Calculated properties

the aqueous cleavage of the Si-O bond of Si(OH)3-OSi(NH2)3 (a cluster model of silicon oxynitride) by HF with H3O⁺, 3 further explicit waters, etchant at 1 mol/L, its parts already together, an alternative to the lowest path found, associative path by LC-ωPBE-D3(BJ)/SMD//B3LYP-D4 (remark: this method missed its lab check) -> maximum Gibbs energy rise from the reactants or any minimum to a later transition state at 25 °C 34.4 kJ mol⁻¹
cleavage of the Zr–O bond by H2O2 (O–O bond retained) in water for the Zr(OH)3-OZr(OH)3 cluster model of ZrO2, with 3 more explicit water molecules and 1 mol dm⁻³ etchant, entering group attaches to the metal first, not the most favourable route found by LC-ωPBE-D3(BJ)/SMD//B3LYP-D4 (remark: this method missed its lab check; the metal has fewer neighbors than in many solids, so may react far more easily than its film; the metal may hold too few waters; ωB97M-V's barriers on metals are below measured ones; forms with a further bridge, which can be much lower, were left out) -> maximum Gibbs energy rise from the reactants or any minimum to a later transition state at 25 °C 58.2 kJ mol⁻¹
cleavage of the Si-N bond in SiF3-NHSiH3 (a Si3N4 model cluster) by aqueous F⁻, 2 extra explicit H2O, [etchant] = 1 M, associative pathway by ωB97M-V/SMD//B3LYP-D4 (remark: this method missed its lab check; ωB97M-V's Si-N barriers are far below those from measured etch rates) -> maximum Gibbs energy rise from the reactants or any minimum to a later transition state at 25 °C 51.8 kJ mol⁻¹, log10(k_Eyring/s⁻¹) per bond at 25 °C with 1 mol/L etchant 3.7
the aqueous oxidation of the Si-Sb bond of Si(OH)3-SbH2 (a cluster model of antimony-doped silicon) by HO2⁻, 3 further explicit waters, etchant at 1 mol/L, multistep oxidation by LC-ωPBE-D3(BJ)/SMD//B3LYP-D4 (remark: this method missed its lab check) -> maximum Gibbs energy rise from the reactants or any minimum to a later transition state at 25 °C 43.4 kJ mol⁻¹, log10(k_Eyring/s⁻¹) per bond at 25 °C with 1 mol/L etchant 5.2
HF2⁻ attack on a SiH2(OH)-SnH3 cluster representing SiGeSn with Si–Sn bond rupture in aqueous medium, 3 extra explicit H2O, [etchant] = 1 M, associative pathway by LC-ωPBE-D3(BJ)/SMD//B3LYP-D4 (remark: this method missed its lab check; rough, as its top isn't a saddle) -> maximum Gibbs energy rise from the reactants or any minimum to a later transition state at 25 °C 50.8 kJ mol⁻¹, log10(k_Eyring/s⁻¹) per bond at 25 °C with 1 mol/L etchant 3.9
the aqueous cleavage of the Ge-Ge bond of GeH(OH)2-GeH3 (a cluster model of germanium) by water (helped by NH3), 3 further explicit waters, etchant at 1 mol/L, associative path by LC-ωPBE-D3(BJ)/SMD//B3LYP-D4 (remark: this method missed its lab check; ωB97M-V's barriers for Ge and SiGe are far above those from measured etch rates) -> maximum Gibbs energy rise from the reactants or any minimum to a later transition state at 25 °C 114.1 kJ mol⁻¹, log10(k_Eyring/s⁻¹) per bond at 25 °C with 1 mol/L etchant -7.2
cleavage of the Ga–O bond by H2O2 (O–O bond retained) in water for the GaF2(H2O)-OGa(OH)2(H2O) cluster model of Ga2O3, 3 additional explicit water molecules, 1 M etchant, pathway in which the metal first binds the incoming group by ωB97M-V/SMD//B3LYP-D4 (remark: this method missed its lab check; the metal has fewer neighbors than in many solids, so may react far more easily than its film; the metal may hold too few waters; ωB97M-V's barriers on metals are below measured ones; forms with a further bridge, which can be much lower, were left out) -> maximum Gibbs energy rise from the reactants or any minimum to a later transition state at 25 °C 43.8 kJ mol⁻¹, log10(k_Eyring/s⁻¹) per bond at 25 °C with 1 mol/L etchant 5.1
aqueous cleavage of the Ga-O bond of Ga(OH)2(H2O)-OSn(OH)3 (a cluster model of an oxide of In, Ga, Zn or Sn, such as IGZO or ITO) by HF2⁻, 3 additional explicit water molecules, 1 M etchant, pathway in which the metal first binds the incoming group by LC-ωPBE-D3(BJ)/SMD//B3LYP-D4 (remark: this method missed its lab check; the metal has fewer neighbors than in many solids, so may react far more easily than its film; the metal may hold too few waters; ωB97M-V's barriers on metals are below measured ones; forms with a further bridge, which can be much lower, were left out) -> maximum Gibbs energy rise from the reactants or any minimum to a later transition state at 25 °C 34.5 kJ mol⁻¹, log10(k_Eyring/s⁻¹) per bond at 25 °C with 1 mol/L etchant 6.7
the aqueous cleavage of the Ge-Ge bond of Ge(OH)2F-GeH3 (a cluster model of germanium) by HF, 3 further explicit waters, etchant at 1 mol/L, an alternative to the lowest path found, associative path by ωB97M-V/C-PCM//B3LYP-D4 (remark: this method missed its lab check; the vibrations don't confirm a saddle; ωB97M-V's barriers for Ge and SiGe are far above those from measured etch rates) -> maximum Gibbs energy rise from the reactants or any minimum to a later transition state at 25 °C 182.5 kJ mol⁻¹
Hf-O bond breaking by H2SO4(aq) in HfO2 modeled as a Hf(OH)3-OHf(OH)3 cluster, 3 additional H2O treated explicitly, pre-associated etchant at 1 mol dm⁻³, initial addition of the new group to the metal as an alternative to the lowest route found by PBE0-D3(BJ)/SMD//B3LYP-D4 (remark: this method missed its lab check; the metal has fewer neighbors than in many solids, so may react far more easily than its film; the metal may hold too few waters; ωB97M-V's barriers on metals are below measured ones; forms with a further bridge, which can be much lower, were left out) -> maximum Gibbs energy rise from the reactants or any minimum to a later transition state at 25 °C 49.6 kJ mol⁻¹
In(OH)2(H2O)-AsH2 + H2O2 reaction in water (In–As bond oxidation, cluster model of InAs), 4 extra explicit H2O, [etchant] = 1 M, multistep oxidation, not the lowest path found by ωB97M-V/SMD//B3LYP-D4 (remark: this method missed its lab check; probably too high, as this functional overestimates saddles with a long O-O bond; the metal has fewer neighbors than in many solids, so may react far more easily than its film; the metal may hold too few waters; ωB97M-V's barriers on metals are below measured ones) -> maximum Gibbs energy rise from the reactants or any minimum to a later transition state at 25 °C 129.2 kJ mol⁻¹
Si–N bond cleavage in the silicon nitride cluster model Si(NH2)2(OH)-N(SiH3)2 by two HF molecules in aqueous solution, associative mechanism, not the lowest pathway located, 3 additional explicit waters, preformed etchant complex at 1 mol/L by r²SCAN-D4/SMD//B3LYP-D4 (remark: this method missed its lab check; the vibrations don't confirm a saddle; ωB97M-V's Si-N barriers are far below those from measured etch rates) -> maximum Gibbs energy rise from the reactants or any minimum to a later transition state at 25 °C 84.5 kJ mol⁻¹
H3O⁺-assisted Si–O cleavage by aqueous H3PO4 in Si(OH)3-OGe(OH)3 (a cluster model of oxidized SiGe), associative mechanism, not the lowest pathway located, 3 additional explicit waters, preformed etchant complex at 1 mol/L by r²SCAN-D4/SMD//B3LYP-D4 (remark: this method missed its lab check) -> maximum Gibbs energy rise from the reactants or any minimum to a later transition state at 25 °C 54.0 kJ mol⁻¹
aqueous oxidation of the Si-Si bond of SiH(NH2)2-SiH3 (a cluster model of silicon-rich nitride) by HO2⁻, microsolvated by 3 additional H2O, c(etchant) = 1 mol/L, oxidation in multiple steps by ωB97M-V/SMD//B3LYP-D4 (remark: this method missed its lab check; probably overstates the barrier, as another protonated group would leave first) -> activation free energy at 25 °C (largest rise from the reactants or any earlier minimum, on or off the pathway) 38.7 kJ mol⁻¹, log10(k_Eyring/s⁻¹) per bond at 25 °C with 1 mol/L etchant 6.0, dilute-limit log k at 25 °C (k = second-order Eyring rate constant per bond in M⁻¹ s⁻¹) 7.4
aqueous cleavage of the Si-O bond of SiF-O at a corner of the cube Si8O12, whose other corners bear H (a cluster model of SiO2) by acid hydrolysis with H3O⁺, 3 extra explicit H2O, [etchant] = 1 M, associative pathway by ωB97M-V/C-PCM//B3LYP-D4 (remark: this method missed its lab check; probably too high, as the hydronium must stay beside the bond) -> maximum Gibbs energy rise from the reactants or any minimum to a later transition state at 25 °C 110.2 kJ mol⁻¹, log10(k_Eyring/s⁻¹) per bond at 25 °C with 1 mol/L etchant -6.5
neutral Si–N bond hydrolysis in SiF3–N(CH3)SiH3 (SiCN cluster model) in water, in neat water with 3 additional explicit waters, associative route by r²SCAN-D4/SMD//B3LYP-D4 (remark: this method missed its lab check; ωB97M-V's Si-N barriers are far below those from measured etch rates) -> maximum Gibbs energy rise from the reactants or any minimum to a later transition state at 25 °C 37.2 kJ mol⁻¹, lg(k/s⁻¹) per bond from Eyring theory in pure H2O at 25 °C 6.3
aqueous etch step in which H2O cleaves the Si-Si bond of Si(OH)3-Si(SiH3)2GeH3 (cluster model of SiGe), in neat water with 3 additional explicit waters, associative route by ωB97M-V/SMD//B3LYP-D4 (remark: this method missed its lab check) -> maximum Gibbs energy rise from the reactants or any minimum to a later transition state at 25 °C 70.3 kJ mol⁻¹, lg(k/s⁻¹) per bond from Eyring theory in pure H2O at 25 °C 0.5
the aqueous cleavage of the Si-Si bond of SiH2-Si on an edge of a ten-atom cage cut from silicon and capped with H, as on a (100) face (a cluster model of silicon) by HF with H3O⁺, 3 further explicit waters, etchant at 1 mol/L, its parts already together, direct path with no adduct by PBE0-D3(BJ)/SMD//B3LYP-D4 (remark: this method missed its lab check) -> maximum Gibbs energy rise from the reactants or any minimum to a later transition state at 25 °C 135.4 kJ mol⁻¹, per-bond log10 TST rate (rate in s⁻¹) for 1 M preassociated etchant at T = 25 °C -10.9
the aqueous cleavage of the Ge-H bond of Ge(SiH3)3-H (a cluster model of SiGe) by water (helped by NH3), 3 further explicit waters, etchant at 1 mol/L, direct path with no adduct by ωB97M-V/C-PCM//B3LYP-D4 (remark: this method missed its lab check; ωB97M-V's barriers for Ge and SiGe are far above those from measured etch rates) -> maximum Gibbs energy rise from the reactants or any minimum to a later transition state at 25 °C 155.7 kJ mol⁻¹, log10(k_Eyring/s⁻¹) per bond at 25 °C with 1 mol/L etchant -14.5
the aqueous cleavage of the Si-N bond of Si(NH2)2(OH)-NH2 (a cluster model of silicon nitride) by OH⁻ with N(CH3)4⁺, 3 further explicit waters, etchant at 1 mol/L, its parts already together, an alternative to the lowest path found, direct path with no adduct by LC-ωPBE-D3(BJ)/SMD//B3LYP-D4 (remark: this method missed its lab check; ωB97M-V's Si-N barriers are far below those from measured etch rates) -> maximum Gibbs energy rise from the reactants or any minimum to a later transition state at 25 °C 79.5 kJ mol⁻¹
the aqueous cleavage of the Mo-O bond of MoO2(OH)-OMoO2OH (a cluster model of MoO3) by OH⁻, 4 further explicit waters, etchant at 1 mol/L, hydrolysis by PBE0-D3(BJ)/SMD//B3LYP-D4 (remark: this method missed its lab check; the metal has fewer neighbors than in many solids, so may react far more easily than its film; the metal may hold too few waters; ωB97M-V's barriers on metals are below measured ones; forms with a further bridge, which can be much lower, were left out) -> maximum Gibbs energy rise from the reactants or any minimum to a later transition state at 25 °C 57.8 kJ mol⁻¹, log10(k_Eyring/s⁻¹) per bond at 25 °C with 1 mol/L etchant 2.7
Si-C bond-breaking step in wet etching of low-k SiCOH (modeled by the Si(OH)3-CH3 cluster) by HF in water, 6 further explicit waters, etchant at 1 mol/L, a second alternative to the lowest path found, dissociative path by ωB97M-V/SMD//B3LYP-D4 (remark: this method missed its lab check; rough, as a constrained structure stands in for a saddle) -> maximum Gibbs energy rise from the reactants or any minimum to a later transition state at 25 °C 178.7 kJ mol⁻¹
aqueous cleavage of the Si-O bond of Si(CH3)2-O in the ring Si(CH3)2O(SiH2O)3 (a cluster model of a low-k organosilicate) by HF with H3O⁺, extra explicit H2O: 3, etchant: 1 mol/L, preassociated, pathway: direct, no adduct by LC-ωPBE-D3(BJ)/SMD//B3LYP-D4 (remark: this method missed its lab check) -> maximum Gibbs energy rise from the reactants or any minimum to a later transition state at 25 °C 90.0 kJ mol⁻¹, per-bond log10 TST rate (rate in s⁻¹) for 1 M preassociated etchant at T = 25 °C -3.0
aqueous Si(OH)3-N(CH3)SiH3 + F⁻ reaction (Si–N cleavage, SiCN cluster model), 3 extra explicit H2O, [etchant] = 1 M, associative pathway by PBE0-D3(BJ)/SMD//B3LYP-D4 (remark: this method missed its lab check; ωB97M-V's Si-N barriers are far below those from measured etch rates) -> maximum Gibbs energy rise from the reactants or any minimum to a later transition state at 25 °C 61.7 kJ mol⁻¹, log10(k_Eyring/s⁻¹) per bond at 25 °C with 1 mol/L etchant 2.0